Calculated properties

Calculations on the complex formed by a Cu interstitial defect and a Sn substitutional on Hf (Cu_i–Sn_Hf) in monoclinic HfO2 in P21/c, #14 (defect charge of +3) with r²SCAN yield a net Bader charge of one oxygen atom located 0.9 Å from the centre of the defect of -1.16 e, a q_Bader(O) for one atom 2.1 Å from the defect center (lower of 2 distinct values at this distance) of -1.34 e, a Bader charge of one O atom 2.1 Å from the defect center (higher value of the 2 types at that distance) of -1.16 e, a net Bader charge of one oxygen atom located 2.3 Å from the centre of the defect of -1.28 e, a net Bader charge of one hafnium atom located 2.4 Å from the centre of the defect of 2.61 e and a net Bader charge of one oxygen atom located 2.4 Å from the centre of the defect of -1.34 e. Calculations on a surface O atom (bonded to 3 Zr; 2.6 Å below the adsorbate-free surface's top heavy atom) beside reacted MoO2Cl2 (split into ClMoO2 (on O and Zr) and Cl (on Zr)) on bare monoclinic ZrO2(001) (coverage 0.93 per nm²) with r2SCAN on r2SCAN+rVV10 geometries (remark: the surface is metastable, as it has a lower form; other products may be lower) yield a Q_Bader of O (ground state) of -1.32 e and an atoms-in-molecules (AIM) charge on O with the core vacancy present and its charge counted of -0.81 e. With r2SCAN on r2SCAN+rVV10 geometries, we obtain for an O atom (in C5O5W; bonded to C; one of 5 alike) of reacted W(CO)6 (split into C5O5W (on Cu) and CO (on Cu)) on adsorbate-free Cu (100) facet (adsorption density 0.99 nm⁻²) (remark: other products may be lower) a Q_Bader of O (ground state) of -1.14 e, an atoms-in-molecules (AIM) charge on O with the core vacancy present and its charge counted of -0.74 e, a gain in QTAIM electron population of the adsorbate due to the core hole (exaggerates the charge transfer) of 0.81 and a difference between the highest and lowest initial-state O 1s shifts of like atoms of 0.16 eV. Calculations on a surface O atom (bonded to 2 Ru, and to Si of the adsorbate; 0.6 Å above the adsorbate-free surface's top heavy atom) beside reacted SiMeCl3 (split into CH3ClSi (on O and Ru) and 2 × Cl (on Ru)) on O-precovered Ru(0001) (0.25 ML, hcp sites, 2×2) (adsorption density 0.99 nm⁻²) with r2SCAN on r2SCAN+rVV10 geometries (remark: other products may be lower) yield a Q_Bader of O (ground state) of -1.31 e and an atoms-in-molecules (AIM) charge on O with the core vacancy present and its charge counted of -0.87 e. Calculations on the complex formed by an Y substitutional on Zr and an Y substitutional on Hf (Y_Zr–Y_Hf) in HfZrO4 in Pc, #7 (0 charge state, polar o-phase, Hf and Zr ordered on alternate (001) planes) with r²SCAN yield a net Bader charge of one oxygen atom located 5.0 Å from the centre of the defect of -0.71 e. With r2SCAN on r2SCAN+rVV10 geometries, we obtain for a surface O atom (bonded to H and 3 La; donating an H bond to Br; 0.4 Å above the adsorbate-free surface's top heavy atom) beside reacted HBr (split into Br (on La) and H (on O)) on clean h-La2O3(0001) surface (adsorption density 0.83 nm⁻²) (remark: other products may be lower) a Q_Bader of O (ground state) of -1.39 e. Calculations on a surface O atom (bonded to H and Si, and to Hf of the adsorbate; donating an H bond to O; 0.1 Å above the adsorbate-free surface's top heavy atom) beside the adsorbed product of the step O-Hf(NEtMe)3* + O → O-HfO(NEtMe)2* + NEtMe (earlier: Hf(NEtMe)4 binds at O-H and loses NEtMe as HNEtMe) on low-cristobalite SiO2 (101) facet terminated by single silanols at 4.9/nm² (adsorption density 0.61 nm⁻²) with r2SCAN on r2SCAN+rVV10 geometries (remark: the product may have lower forms) yield a Q_Bader of O (ground state) of -1.50 e and an atoms-in-molecules (AIM) charge on O with the core vacancy present and its charge counted of -0.90 e. With r²SCAN, we obtain for O interstitial migration in Mo2C in Pbcn, #60 (highest saddle point on the [001] migration path, O adjacent to 4 Mo and 2 C) an O Bader charge of -1.19 e and a QTAIM atomic basin volume of O of 8.6 Å^3. Calculations on Be on Ga's site next to C on O's site in beta-Ga2O3 in C2/m (charge +1, on the O site with 3 Ga at 1.84 to 1.94 Å and the Ga site with 4 O at 1.84 to 1.87 Å) with r²SCAN yield a net Bader charge of one oxygen atom located 1.9 Å from the centre of the defect of -1.22 e, a mean Bader charge on 2 O atoms at 2.3 Å from the defect centre of -1.44 e, a net Bader charge of one gallium atom located 2.3 Å from the centre of the defect of 1.67 e, a net Bader charge of one oxygen atom located 2.8 Å from the centre of the defect of -1.30 e, a net Bader charge of one oxygen atom located 2.9 Å from the centre of the defect of -1.28 e and a net Bader charge of one gallium atom located 2.9 Å from the centre of the defect of 1.93 e. With r2SCAN on r2SCAN+rVV10 geometries, we obtain for an O atom (in C2H5O; bonded to C, and to Si of the surface) of reacted Si(OEt)4 (split into C6H15FO3Si (with F from the slab, with no bond to the surface) and C2H5O (on Si)) on Si(100)-(2×1), with one F on each dimer atom (coverage 0.85 per nm²) (remark: other products may be lower) a Q_Bader of O (ground state) of -1.39 e, an atoms-in-molecules (AIM) charge on O with the core vacancy present and its charge counted of -0.82 e and a gain in QTAIM electron population of the adsorbate due to the core hole (exaggerates the charge transfer) of 0.21. With r²SCAN, we obtain for Ga on Mg's site next to Ga on Mg's site in MgO in Fm-3m (charge 0, atom: O with 4 Mg at 1.96 to 2.23 Å and 2 Ga at 2.00 to 2.39 Å, 2.0 Å from the defect) a QTAIM atomic charge of O in the ground state of -1.55 e and a shift in the QTAIM atomic charge of O from its value in the defect-free crystal of 0.12 e. With r2SCAN on r2SCAN+rVV10 geometries, we obtain for a surface O atom (bonded to 3 Al; 2.5 Å below the adsorbate-free surface's top heavy atom; one of 2 alike) beside intact adsorbed acetic acid on hydroxyl-covered α-Al2O3(1-102) bearing 4.1 bridging and 4.1 terminal OH per nm² (adsorption density 0.82 nm⁻²) (remark: a bond of the surface opens) a Q_Bader of O (ground state) of -1.64 e, an atoms-in-molecules (AIM) charge on O with the core vacancy present and its charge counted of -0.92 e and a difference between the highest and lowest initial-state O 1s shifts of like atoms of 0.33 eV. With r²SCAN, we obtain for an O atom (bonded to 4 Al at 1.84 to 2.18 Å; 2.9 Å from the defect's centre; 5.0 Å into the amorphous Al2O3 from the electrode's outer plane) at an O vacancy (2.1 Å into the amorphous Al2O3 from the electrode's outer plane) in a stack of TiN(001)/a-Al2O3/TiN(001) stack with 5.2 extra O atoms per nm² (remark: one small model of the interface; the stack has a lower, rebuilt form) a topological (Bader) charge of O in the ground state of -1.74 e and an electron gain on the core-hole atom in bands within about 1 eV of the Fermi level of 0.01. With r2SCAN on r2SCAN+rVV10 geometries, we obtain for a surface O atom (bonded to H and Si, and to Hf of the adsorbate; donating an H bond to O; 1.3 Å below the adsorbate-free surface's top heavy atom) beside intact adsorbed Hf(OMe)4 on amorphous Si2N2O terminated with 1.7 NH2, 3.4 OH and 3.4 NH per nm² (adsorption density 0.85 nm⁻²) (remark: one small patch, and a learned potential made the glass; the surface is metastable, as it has a lower form) a Q_Bader of O (ground state) of -1.50 e and an atoms-in-molecules (AIM) charge on O with the core vacancy present and its charge counted of -0.89 e. With r²SCAN, we obtain for the complex formed by a Mg substitutional on Sc and a Mg substitutional on Sc (Mg_Sc–Mg_Sc) in bixbyite Sc2O3 (defect charge 0, 6-fold Sc site (Sc–O 2.08–2.16 Å) and 6-fold Sc site (Sc–O 2.12 Å)) a net Bader charge of one oxygen atom located 1.0 Å from the centre of the defect of -0.82 e, a net Bader charge of one oxygen atom located 1.9 Å from the centre of the defect of -0.83 e, a mean Bader charge on 2 O atoms at 2.5 Å from the defect centre of -1.41 e, a mean Bader charge on 2 O atoms at 2.8 Å from the defect centre of -1.42 e, a net Bader charge of one oxygen atom located 2.9 Å from the centre of the defect of -1.39 e and a net Bader charge of one oxygen atom located 3.1 Å from the centre of the defect of -1.41 e. Calculations on the complex formed by a La substitutional on Hf and a F substitutional on O (La_Hf–F_O) in zircon-type HfSiO4 (defect charge of 0) with r²SCAN yield a mean Bader charge on 2 O atoms at 3.4 Å from the defect centre of -1.50 e and a mean Bader charge on 3 O atoms at 3.5 Å from the defect centre of -1.49 e. With r2SCAN on r2SCAN+rVV10 geometries, we obtain for a surface O atom (bonded to 2 Zn, and to W of the adsorbate; 0.3 Å above the adsorbate-free surface's top heavy atom) beside the adsorbed product of the step WF6 → WF5* + F* on pristine (10-10)-oriented slab of wurtzite-phase ZnO (adsorption density 0.75 nm⁻²) (remark: the product may have lower forms) a Q_Bader of O (ground state) of -1.09 e. Calculations on a surface O atom (bonded to Ga, and to W of the adsorbate; 0.5 Å below the adsorbate-free surface's top heavy atom) beside the adsorbed product of the step O-H* + O-W(NtBu)2(NMe2)* → (O)2W(NtBu)2* + HNMe2 (earlier: W(NtBu)2(NMe2)2 binds at O-H and loses NMe2 as HNMe2) on amorphous InGaZnO4 with 6.9 OH groups/nm² (adsorption density 0.86 nm⁻²) with r2SCAN on r2SCAN+rVV10 geometries (remark: one small patch, and a learned potential made the glass; the surface is metastable, as it has a lower form; the product may have lower forms) yield a Q_Bader of O (ground state) of -1.19 e and an atoms-in-molecules (AIM) charge on O with the core vacancy present and its charge counted of -0.73 e. Calculations on the complex formed by an O monovacancy and a Si substitutional on Y (V_O–Si_Y) in C-type Y2O3 (charge -3, on the Y site with 6 O at 2.25 to 2.33 Å, atom: O with 1 Si at 1.77 Å and 3 Y at 2.23 to 2.35 Å, 1.8 Å from the defect) with r²SCAN yield a QTAIM atomic charge of O in the ground state of -1.58 e and a shift in the QTAIM atomic charge of O from its value in the defect-free crystal of -0.11 e. With r²SCAN, we obtain for Sc on Si's site next to interstitial O in 4H-SiC in P63mc (4H polytype, charge -1, on the Si site with 4 C at 1.88 to 1.89 Å and the C site with 4 Si at 1.89 Å, atom: O with 1 C at 1.41 Å, 1 Si at 1.61 Å and 1 Sc at 2.00 Å, part of the defect) a QTAIM atomic charge of O in the ground state of -1.43 e. Calculations on a surface O atom (bonded to 3 In, and to Si of the adsorbate; 0.3 Å below the adsorbate-free surface's top heavy atom) beside the adsorbed product of the step O-H* + Si2Cl6 → O-Si(SiCl3)Cl2* + HCl (SiCl3 = trichlorosilyl) on hydroxylated (111) surface of bixbyite-type In2O3 with a bridging OH coverage of 3.4 nm⁻² (adsorption density 0.56 nm⁻²) with r2SCAN on r2SCAN+rVV10 geometries (remark: the product may have lower forms) yield a Q_Bader of O (ground state) of -1.49 e and an atoms-in-molecules (AIM) charge on O with the core vacancy present and its charge counted of -0.91 e. Calculations on Ca on La's site next to F on O's site in rhombohedral LaAlO3 in R-3c (charge 0, atom: O with 2 Al at 1.88 to 1.89 Å, 1 Ca at 2.52 Å and 3 La at 2.56 to 2.78 Å, 2.5 Å from the defect) with r²SCAN yield a QTAIM atomic charge of O in the ground state of -1.57 e and a shift in the QTAIM atomic charge of O from its value in the defect-free crystal of -0.02 e. With r2SCAN on r2SCAN+rVV10 geometries, we obtain for an O atom (bonded to H and C; donating 2 H bonds to O) of intact adsorbed acetylacetone (enol) on bare Cu2O(111) (coverage 0.81 per nm²) (remark: another termination may be more stable; the surface is metastable, as it has a lower form; includes a rearrangement of the slab; less sure, as electrons probably drifted into a level that the hole pulls down) an atoms-in-molecules (AIM) charge on O with the core vacancy present and its charge counted of -0.77 e and a gain in QTAIM electron population of the adsorbate due to the core hole (exaggerates the charge transfer) of 0.22. With r²SCAN, we obtain for the V_Ru–O complex in RuTi in Pm-3m, #221 (O coordinated by 1 Ru and 4 Ti) an O Bader charge of -1.27 e and a QTAIM atomic basin volume of O of 9.9 Å^3.